Formula; Space group; Case; Theory; Remark; Formation energy [eV/atom]; experiment
monoclinic N₅Nb₃Ta₂; Cm; -; rSCAN; doubtful: it includes the strain energy of another functional's geometry; -1.32; -
monoclinic Ba₂Br₃ClH₂; Pm; -; PET-MAD-S 1.6 (machine-learned potential); -; -2.05; -
hexagonal Ba₂Br₃I₃Pb; P6̄2m; -; LDA; doubtful: it includes the strain energy of another functional's geometry; -1.96; -
monoclinic SSb₆Se₆Te₂; Cm; -; MACE-MPA-0+D3(BJ) (machine-learned potential); -; -0.27; -
triclinic IrNi₁₆RhTa₄; P1̄; -; GAM; doubtful: it includes the strain energy of another functional's geometry; -0.18; -
tetragonal CdSe₅Sn₄; I4/mmm; -; SCAN+rVV10; doubtful: it includes the strain energy of another functional's geometry; -0.41; -
MgPd4Zn3; P4/mmm; -; MACE-MPA-0 (machine-learned potential); -; -0.61; -
hexagonal FeGa₂Zr₆; P6̄2m; -; r2SCAN; -; -0.36; -
monoclinic Al₃Ga₇; C2/m; -; SOGGA; doubtful: it includes the strain energy of another functional's geometry; 0.00; -
tetragonal FeHfMgSc; P4mm; -; WC; doubtful: it includes the strain energy of another functional's geometry; -0.09; -
orthorhombic Bi₃Li₁₂Sb; Imm2; -; PBEsol; -; -0.57; -
Mg3Hg2Se5; I-4m2; -; HSE06; -; -0.97; -
BaY3Ru; P63/mmc; -; r2SCAN+rVV10+SOC; doubtful: it includes the strain energy of another functional's geometry; -0.17; -
Zr3C; R-3m; -; r2SCAN; -; -0.51; -
GeO2; Ibam; -; MACE-MPA-0 (machine-learned potential); -; -1.76; GeO2 (phase not stated): formation enthalpy -535 kJ/mol
triclinic GeS₂Se₂Sn; P1; -; TM; doubtful: it includes the strain energy of another functional's geometry; -0.37; -
monoclinic Al₃C₆Ga₅; Pm; -; LAK; doubtful: it includes the strain energy of another functional's geometry; 0.20; -
hexagonal B₆NbSc₂; P6/mmm; -; r2SCAN+rVV10; doubtful: it includes the strain energy of another functional's geometry; -0.97; -
Nb3ReSe8; Cm; sheet, 1 layer; mBEEF; doubtful: it includes the strain energy of another functional's geometry; -0.73; -
monoclinic AsCd₂P₃Sn₂; C2; -; LDA; doubtful: it includes the strain energy of another functional's geometry; -0.08; -
tetragonal PbPd₄Sc₄Sn; P4/m; -; SevenNet-0 (machine-learned potential); -; -0.85; -
tetragonal CuNi₂Zr; I4/mmm; -; HSE06; doubtful: it includes the strain energy of another functional's geometry; -0.31; -
trigonal F₆GaLiTl₂; P3̄m1; -; LDA; doubtful: it includes the strain energy of another functional's geometry; -2.57; -
tetragonal SSeZn₂; I4̄2d; -; TM; -; -0.69; -
monoclinic Au₄Ca₃Ge₂; C2/m; -; r2SCAN; -; -0.74; -
ScZr2Fe; Pnma; -; AM05; doubtful: it includes the strain energy of another functional's geometry; -0.11; -
BaAsF; Cmcm; -; optPBE-vdW; doubtful: it includes the strain energy of another functional's geometry; -2.50; -
orthorhombic Pt₃Ti₅; Cmmm; -; PBEsol; -; -0.72; -
tetragonal Ba₈Ca; I4/mmm; -; MS-B86bl; doubtful: it includes the strain energy of another functional's geometry; 0.03; -
rhombohedral Cl₄OS₃U₂; R3m; -; MS2; doubtful: it includes the strain energy of another functional's geometry; -1.27; -
orthorhombic Ag₃F₆K; Cmmm; -; PBEsol; -; -1.44; -
orthorhombic CrRh; Cmmm; -; PBEsol; -; -0.07; -